DFT results

| formula | symmetry | theory | result |
|---|---|---|---|
| Na2IrH5 | Pnma, no. 62 | r2SCAN meta-GGA | iridium 5d occupation number per atom 8.2; iridium 5d band centre (filled states only, valence band top at zero) -1.29 eV; hydrogen 1s occupation number per atom 1.3; hydrogen 1s band centre (filled states only, valence band top at zero) -2.97 eV |
| HfZnGa6 | P4/mmm, no. 123 | r2SCAN meta-GGA | hafnium 5d occupation number per atom 3.3; mean energy of the filled hafnium 5d states measured from the Fermi level -2.47 eV; zinc 3d occupation number per atom 10; mean energy of the filled zinc 3d states measured from the Fermi level -7.76 eV; gallium 4s occupation number per atom 1.1; mean energy of the filled gallium 4s states measured from the Fermi level -6.04 eV |
| Am6WO12 | R-3, no. 148 | r2SCAN meta-GGA | oxygen 2p occupation number per atom 4.8; oxygen 2p band centre (filled states only, valence band top at zero) -4.48 eV |
| HoRh2Ge2 | I4/mmm, no. 139 | r2SCAN meta-GGA | germanium 4p occupation number per atom 2.8; mean energy of the filled germanium 4p states measured from the Fermi level -4.06 eV |